[r²SCAN] Be1 Cd1 Hg1 Se3 (P3m1), Au_Hg center, 1 in 4 (remark: doubtful: the moment doesn't fit the electron count, so bands are partly filled on this k-mesh): net magnetic moment of the simulation cell (spin only) = 0.777 μB, max. atomic spin moment m_s = 0.140 μB
[GGA-PBE] spinel ZnGa2O4 (Fd-3m), neutral Ga vacancy, 28-atom cell: net magnetic moment of the simulation cell (spin only) = 3 μB, max. atomic spin moment m_s = 0.394 μB